DFT results

orthorhombic HfO₂ (Pca2₁, No. 29), lanthanum–yttrium defect pair (La_{Hf}–Y_{Hf}) | PBE0 (remark: the host may rearrange around La_Hf–Y_Hf(+1); the host may rearrange around La_Hf(+1)) | association energy (La_{Hf}⁺¹ + Y_{Hf}⁰ → (La_{Hf}-Y_{Hf})⁺¹, positive if bound): 0.72 eV
4H-SiC (P63mc), Ti on Si's site next to a vacancy of Si | HSE06 (remark: Ti_Si–v_Si(-1) can rearrange into a lower defect; Ti_Si–v_Si can rearrange into a lower defect; v_Si can rearrange into a lower defect) | association energy (Ti_{Si}⁰ + v_{Si}⁻¹ → (Ti_{Si}-v_{Si})⁻¹, positive if bound): 0.19 eV
α-Al2O3 (R-3c), Ga on Al's site next to interstitial Cu | r2SCAN (remark: the host may rearrange around Ga_Al–Cu_i(-1); the host may rearrange around Cu_i(-1)) | association energy (Ga_{Al}⁰ + Cuᵢ⁻¹ → (Ga_{Al}-Cuᵢ)⁻¹, positive if bound): 1.61 eV
β-Ga₂O₃ (C2/m, No. 12), aluminum–tin defect pair (Al_{Ga}–Sn_{Ga}) | HSE06 | association energy (Fermi level at the host's own trapped hole's level, positive if bound): 0.01 eV | association energy (Fermi level in the middle of the gap, positive if bound): 0.01 eV | association energy (Fermi level at the conduction band minimum, positive if bound): 0.01 eV | association energy (neutral defects, positive if bound): 0.01 eV
quartz (SiO₂) (P3₂21, No. 154), carbon–fluorine defect pair (C_{O}–Fᵢ) | HSE06 (remark: C_O–F_i can rearrange into a lower defect; F_i can rearrange into a lower defect) | association energy (C_{O}⁺² + Fᵢ⁻¹ → (C_{O}-Fᵢ)⁺¹, positive if bound): 4.96 eV | association energy (C_{O}⁰ + Fᵢ⁰ → (C_{O}-Fᵢ)⁰, positive if bound): 4.46 eV | association energy (C_{O}⁰ + Fᵢ⁻¹ → (C_{O}-Fᵢ)⁻¹, positive if bound): 0.92 eV
m-ZrO₂, calcium–silicon defect pair (Ca_{Zr}–Si_{Zr}) | r2SCAN (remark: some electrons of Ca_Zr–Si_Zr(-3) may be the host's own) | association energy (Ca_{Zr}⁻² + Si_{Zr}⁻¹ → (Ca_{Zr}-Si_{Zr})⁻³, positive if bound): 0.19 eV
diamond cubic Si (Fd-3m), Pt on Si's site next to Sn on Si's site | r2SCAN | association energy (Pt_{Si}⁺² + Sn_{Si}⁰ → (Pt_{Si}-Sn_{Si})⁺², positive if bound): 0.18 eV | association energy (Pt_{Si}⁺¹ + Sn_{Si}⁰ → (Pt_{Si}-Sn_{Si})⁺¹, positive if bound): 0.18 eV | association energy (Pt_{Si}⁰ + Sn_{Si}⁰ → (Pt_{Si}-Sn_{Si})⁰, positive if bound): 0.20 eV | association energy (Pt_{Si}⁻¹ + Sn_{Si}⁰ → (Pt_{Si}-Sn_{Si})⁻¹, positive if bound): 0.06 eV
GaN, aluminum–gallium defect pair (Al_{Ga}–Gaᵢ) | HSE06 (remark: Al_Ga–Ga_i(+3) has rearranged away from the named sites) | association energy (Al_{Ga}⁰ + Gaᵢ⁺³ → (Al_{Ga}-Gaᵢ)⁺³, positive if bound): 0.54 eV
h-BN (P6₃/mmc, No. 194), magnesium–magnesium defect pair (Mg_{B}–Mg_{B}) | HSE06 (remark: Mg_B–Mg_B(+2) can rearrange into a lower defect; the host may rearrange around Mg_B–Mg_B(+2); Mg_B–Mg_B can rearrange into a lower defect) | association energy (Mg_{B}⁺¹ + Mg_{B}⁺¹ → (Mg_{B}-Mg_{B})⁺², positive if bound): 1.95 eV
HfZrO4 (Pc), Al on Hf's site next to W on Hf's site, an ordered alloy | PBE0 | association energy (Al_{Hf}⁰ + W_{Hf}⁺² → (Al_{Hf}-W_{Hf})⁺², positive if bound): 0.47 eV | association energy (Al_{Hf}⁻¹ + W_{Hf}⁺² → (Al_{Hf}-W_{Hf})⁺¹, positive if bound): 0.75 eV | association energy (Al_{Hf}⁻¹ + W_{Hf}⁺¹ → (Al_{Hf}-W_{Hf})⁰, positive if bound): 0.46 eV | association energy (Al_{Hf}⁻¹ + W_{Hf}⁰ → (Al_{Hf}-W_{Hf})⁻¹, positive if bound): 0.05 eV | association energy (Al_{Hf}⁻¹ + W_{Hf}⁻¹ → (Al_{Hf}-W_{Hf})⁻², positive if bound): 0.09 eV